Calculated properties

* YTi$_3$ in #194, on the lattice of YZr3: optB88-vdW near-Fermi-level density of states (DOS, window half-width ≈ 0.2 eV) 1.837 states/eV per atom
* In2NAs in R3m: vdW-DF-C09 near-Fermi-level density of states (DOS, window half-width ≈ 0.2 eV) 0.184 states/eV per atom, mean magnitude of the group velocity on the Fermi surface 3.906 10⁵ m/s
* MnPt$_4$ in #87: HSE06 hybrid DFT (remark: not the ground state) near-Fermi-level density of states (DOS, window half-width ≈ 0.2 eV) 0.419 states/eV per atom, spin polarization ratio near the Fermi energy -38.84 %, Hill shear modulus 80.67 GPa, aggregate Young's modulus Y (VRH) 215.8 GPa, C$_{11}$ 313.6 GPa, C$_{12}$ 161.5 GPa
* Mo$_2$RuNi in #123: OFR2 near-Fermi-level density of states (DOS, window half-width ≈ 0.2 eV) 0.627 states/eV per atom, mean magnitude of the group velocity on the Fermi surface 5.132 10⁵ m/s
* WFe$_3$Si$_2$ in #123, +1.5% uniaxial strain along [100], other dimensions held: LDA (VWN) near-Fermi-level density of states (DOS, window half-width ≈ 0.2 eV) 0.543 states/eV per atom
* Pt$_3$Pd$_2$ in #164: MS0 near-Fermi-level density of states (DOS, window half-width ≈ 0.2 eV) 1.624 states/eV per atom
* LaTi$_2$Ni in #123: vdW-DF-cx near-Fermi-level density of states (DOS, window half-width ≈ 0.2 eV) 1.383 states/eV per atom
* AlB3P2As2 in P3m1, -1% biaxial strain in the (0001) plane: HSEsol near-Fermi-level density of states (DOS, window half-width ≈ 0.2 eV) 0.135 states/eV per atom, elastic strain energy 2.630 meV atom⁻¹, half-trace of the in-plane stress tensor (compression negative) -2.651 GPa
* TiMo$_2$RuN$_2$ in #44: MS-PBEl near-Fermi-level density of states (DOS, window half-width ≈ 0.2 eV) 0.465 states/eV per atom
* IrNiPb$_4$ in #123: DFT-LDA near-Fermi-level density of states (DOS, window half-width ≈ 0.2 eV) 0.484 states/eV per atom
* Sc$_6$Sn$_2$C in #225, on the lattice of Sc6Sn2O: MGGAC near-Fermi-level density of states (DOS, window half-width ≈ 0.2 eV) 1.043 states/eV per atom
* Hf$_2$TiAg in #123: r2SCAN meta-GGA near-Fermi-level density of states (DOS, window half-width ≈ 0.2 eV) 0.849 states/eV per atom, mean magnitude of the group velocity on the Fermi surface 2.652 10⁵ m/s, direction-averaged ω$_p$ 3.186 eV, unscreened plasma energy in the basal plane 3.457 eV, intraband plasma frequency ω$_p$ (E ∥ c) 2.560 eV, directionally averaged resistivity–mean free path product 16.22 10⁻¹⁶ Ω m²
* Rb$_2$KPdCl$_5$F in #8: DFT (PBEsol) (remark: doubtful: the average over energy may be far from the value at the Fermi level itself, and can even change the other way) near-Fermi-level density of states (DOS, window half-width ≈ 0.2 eV) 0.512 states/eV per atom
* CoB in #187: optB88-vdW near-Fermi-level density of states (DOS, window half-width ≈ 0.2 eV) 0.442 states/eV per atom, mean magnitude of the group velocity on the Fermi surface 2.155 10⁵ m/s
* AgPtCuAl in #47: AM05 near-Fermi-level density of states (DOS, window half-width ≈ 0.2 eV) 0.369 states/eV per atom, mean magnitude of the group velocity on the Fermi surface 7.012 10⁵ m/s
* alpha-Sn in Fd-3m, +4.5% shear strain between [110] and [001]: vdW-DF3-opt2 near-Fermi-level density of states (DOS, window half-width ≈ 0.2 eV) 0.092 states/eV per atom
* Li$_2$Ga$_2$S$_3$Se in #160: rVV10 near-Fermi-level density of states (DOS, window half-width ≈ 0.2 eV) 0.682 states/eV per atom
* AgAuIn$_2$ in #123, at 10 GPa: r2SCAN+SOC near-Fermi-level density of states (DOS, window half-width ≈ 0.2 eV) 0.261 states/eV per atom
* La$_2$ZnGa$_3$Al$_4$ in #115: AM05 near-Fermi-level density of states (DOS, window half-width ≈ 0.2 eV) 0.432 states/eV per atom
* MoCu$_3$Al$_2$ in #123: DFT (PBEsol) near-Fermi-level density of states (DOS, window half-width ≈ 0.2 eV) 0.191 states/eV per atom, Hill shear modulus 78.34 GPa, aggregate Young's modulus Y (VRH) 202.9 GPa, C$_{11}$ 255.8 GPa, C$_{12}$ 106.6 GPa, C$_{13}$ 144.6 GPa
* trigonal BaSi$_2$: r2SCAN meta-GGA near-Fermi-level density of states (DOS, window half-width ≈ 0.2 eV) 0.279 states/eV per atom, mean magnitude of the group velocity on the Fermi surface 5.681 10⁵ m/s, direction-averaged ω$_p$ 3.393 eV, unscreened plasma energy in the basal plane 3.615 eV, intraband plasma frequency ω$_p$ (E ∥ c) 2.899 eV, directionally averaged resistivity–mean free path product 28.00 10⁻¹⁶ Ω m²
* LaLu$_2$In in #123: DFT-LDA near-Fermi-level density of states (DOS, window half-width ≈ 0.2 eV) 0.892 states/eV per atom, mean magnitude of the group velocity on the Fermi surface 3.189 10⁵ m/s
* TaAgCu2 in I4/mmm, on the lattice of TaRuCu2: SCAN near-Fermi-level density of states (DOS, window half-width ≈ 0.2 eV) 0.705 states/eV per atom, mean magnitude of the group velocity on the Fermi surface 3.465 10⁵ m/s
* YLuAl6 in P-6m2: r2SCAN meta-GGA (remark: doubtful) near-Fermi-level density of states (DOS, window half-width ≈ 0.2 eV) 0.302 states/eV per atom
* Sc$_2$AsS in #166: DFT-LDA near-Fermi-level density of states (DOS, window half-width ≈ 0.2 eV) 0.371 states/eV per atom, mean magnitude of the group velocity on the Fermi surface 6.228 10⁵ m/s
* Zr$_2$C in #166: v2-sregTM near-Fermi-level density of states (DOS, window half-width ≈ 0.2 eV) 0.559 states/eV per atom, mean magnitude of the group velocity on the Fermi surface 3.797 10⁵ m/s
* BaSc2Mg in Fm-3m: LDA+SOC near-Fermi-level density of states (DOS, window half-width ≈ 0.2 eV) 2.185 states/eV per atom, mean magnitude of the group velocity on the Fermi surface 1.569 10⁵ m/s
* MnNiGa in #194: DFT (PBEsol) near-Fermi-level density of states (DOS, window half-width ≈ 0.2 eV) 0.587 states/eV per atom, spin polarization ratio near the Fermi energy -30.28 %, maximum site-projected spin moment 2.934 Bohr magnetons
* TiCoSi in #129, at 15 GPa: DFT (PBEsol) near-Fermi-level density of states (DOS, window half-width ≈ 0.2 eV) 0.803 states/eV per atom
* TiTa$_2$CN$_2$ in #164: DFT (PBEsol) near-Fermi-level density of states (DOS, window half-width ≈ 0.2 eV) 0.418 states/eV per atom, Hill shear modulus 194.9 GPa, aggregate Young's modulus Y (VRH) 487.2 GPa, C$_{11}$ 578.7 GPa, C$_{12}$ 174.9 GPa, C$_{13}$ 224.8 GPa
* Ti$_3$Au in #63, on the lattice of Ti3Rh: DFT (PBEsol) near-Fermi-level density of states (DOS, window half-width ≈ 0.2 eV) 1.215 states/eV per atom
* NiCuGaAl in #216: r2SCAN meta-GGA near-Fermi-level density of states (DOS, window half-width ≈ 0.2 eV) 0.220 states/eV per atom, mean magnitude of the group velocity on the Fermi surface 10.89 10⁵ m/s, direction-averaged ω$_p$ 7.480 eV, directionally averaged resistivity–mean free path product 9.568 10⁻¹⁶ Ω m²